compound	symmetry	case	method	E_vac − E_VBM [eV]
La2GeI2	P-3m1, #164	2D sheet, 1 monolayer	HSE06+D3(BJ)	5.2